* double perovskite InO6Sr2Ta, Ni atom occupying a Ta lattice site, in the growth that favours it most: r²SCAN with HSE06 band edges defect formation energy at mid-gap 0.34 eV